Task: estimate the DFT (LDA) result for the (110) surface of β-LiAl (Fd-3m) (6.7 Å film).
Answer: average DOS within approximately ±0.2 eV of the Fermi level 0.261 states/eV per atom

Task: estimate the WC result for a Mo5Ti(1 0 0) slab (No. 10) (slab thickness = 8.3 Å).
Answer: average DOS within approximately ±0.2 eV of the Fermi level 0.975 states/eV per atom

Q: What does DFT-PBEsol give for a NiPtGe(1 0 0) slab (No. 119) (slab thickness = 9.7 Å)?
A: The average DOS within approximately ±0.2 eV of the Fermi level is 0.551 states/eV per atom.

Q: What does DFT (LDA) give for β-Pd3Mg?
A: The average DOS within approximately ±0.2 eV of the Fermi level is 0.992 states/eV per atom and the Fermi-surface average of v_F is 3.582 10⁵ m/s.

Q: What does RPBE give for a NbTiO4(0 1 0) slab (No. 65) (slab thickness = 10.1 Å)?
A: The average DOS within approximately ±0.2 eV of the Fermi level is 0.577 states/eV per atom.

Q: What does DFT-r2SCAN give for a Cu2Ni(0 1 0) slab (No. 71) (slab thickness = 14.1 Å)?
A: The average DOS within approximately ±0.2 eV of the Fermi level is 0.687 states/eV per atom.

Task: estimate the DFT-r2SCAN result for the (110) surface of Heusler Ru2TiSn (Fm-3m) (6.6 Å film) (remark: doubtful).
Answer: average DOS within approximately ±0.2 eV of the Fermi level 0.695 states/eV per atom

Q: What does DFT-r2SCAN give for a Mo2W2Ta(1 0 0) slab (No. 12) (slab thickness = 19.4 Å)?
A: The average DOS within approximately ±0.2 eV of the Fermi level is 0.557 states/eV per atom.